| Crystal | Space group | System | Functional | Result | measured |
|---|---|---|---|---|---|
| Pb2ZnS2Te | No. 107 | - | LDA | mean atomic volume 27.0 Å³ per atom | - |
| C | No. 227 | at p = 2 GPa | r2SCAN | me* 0.38 m0 | C (diamond, Fd-3m) at ambient pressure: electron mass 0.386 m_e (single crystal, conductivity, time-resolved cyclotron resonance) |
| PbHgS2 | No. 156 | - | HSE06 | calculated direct gap Eg,dir 1.741 eV | - |
| CsSnBrI2 perovskite | No. 123 | - | r²SCAN+rVV10 | me* 0.09 m0 | - |